Simulation summary

CaLaCrTaO6 (Pc) / r2SCAN+U and HSE06 (remark: signs depend on the cell's orientation) / piezoelectric stress constant (e11): 0.02 C m⁻² / piezoelectric stress constant (e12): -0.19 C m⁻² / piezoelectric stress constant (e13): -0.29 C m⁻² / piezoelectric stress constant (e15): 0.08 C m⁻² / piezoelectric stress constant (e24): -0.06 C m⁻² / piezoelectric stress constant (e26): -0.05 C m⁻²
CeB₄O₈H₂Cl (Cc) / r2SCAN+U and HSE06 (remark: signs depend on the cell's orientation) / piezoelectric stress constant (e11): 0.10 C m⁻² / piezoelectric stress constant (e12): -0.06 C m⁻² / piezoelectric stress constant (e13): -0.18 C m⁻² / piezoelectric stress constant (e15): 0.10 C m⁻² / piezoelectric stress constant (e24): 0.01 C m⁻² / piezoelectric stress constant (e26): 0.00 C m⁻²
TeSe₅ (C2) / r2SCAN+rVV10 and r2SCAN (remark: signs depend on the cell's orientation) / piezoelectric stress constant (e34): -0.09 C m⁻² / piezoelectric stress constant (e36): 0.07 C m⁻²
YScO2S (P4mm) / r²SCAN (remark: signs depend on the cell's orientation) / piezoelectric stress constant (e15): 0.17 C m⁻² / piezoelectric stress constant (e31): 0.13 C m⁻² / piezoelectric stress constant (e33): 0.43 C m⁻²